First-principles data

Within r2SCAN, a two-dimensional (2D) nanosheet of TiMnS₄ in P2/m (1 layer) is found to have a largest spin moment on one atom of 3.041 μB.